Computed values

Crystal; Space group; System; Functional; Remark; Equilibrium activation energy of diffusion by Rh vacancies, from its most stable site (Rh-rich) [eV]; Equilibrium activation energy of diffusion by Al vacancies, from its most stable site (Rh-rich) [eV]; Equilibrium activation energy of diffusion by Rh vacancies, from its most stable site (Al-rich) [eV]; Equilibrium activation energy of diffusion by Al vacancies, from its most stable site (Al-rich) [eV]
AlRh; Pm-3m, no. 221; Na solute, rich limits from the elemental reference phases or the onset of spontaneous vacancy formation, neglecting secondary compound phases; PBEsol on r²SCAN geometries; "the same calculation in r2SCAN missed its lab check; this route is in doubt"; 8.81; 2.32; 3.37; 4.62